Computed values

Calculations on YHfZr3AlN2 (space group P3m1) with SevenNet-0 (machine-learned potential) yield a c44 of 34.18 GPa.
With PBE+U, we obtain for BaFe2O7Sb2 (space group No. 155) a maximum local spin moment of 4.170 Bohr magnetons.